Simulation summary

Cd3TeO6 [P21/c] | r²SCAN | energy of formation -1.31 eV/atom
CsPt5GaBi2 [P4/mmm] | r2SCAN+rVV10 | energy of formation -0.41 eV/atom
SrS3 [P-421m] | r2SCAN+rVV10 | energy of formation -1.23 eV/atom
Ba2LuIn3O8 [Pmc21] | r²SCAN | energy of formation -2.51 eV/atom
CsNaPd4As4 [Pmc21] | r²SCAN | energy of formation -0.49 eV/atom
La3SbS3 [P213] | r2SCAN+rVV10 | energy of formation -2.19 eV/atom
YNi2P2 [P4/nmm] | GGA-PBEsol | energy of formation -1.10 eV/atom
titanium tritelluride [P21/m] | rev-vdW-DF2 | energy of formation -0.51 eV/atom
Li2PbHg3Cl12 [C2/m] | HSE06+D3 | energy of formation -1.05 eV/atom
cubic thulium dihydride | r²SCAN | energy of formation -0.81 eV/atom; vs experiment: formation enthalpy = -53.8 kcal/mol (from dissociation pressures)
Y2O2ICl [P4mm] | r2SCAN+rVV10 | energy of formation -3.25 eV/atom
Lu3InTe5 [Pm] | r2SCAN+rVV10 | energy of formation -1.29 eV/atom